- Fe$_5$Co$_3$ (Im$\bar{3}$m), V$_{\mathrm{Co}}^{×}$, 32-atom supercell, Co-rich conditions: PET-OMat-S (machine-learned potential) formation energy 1.9 eV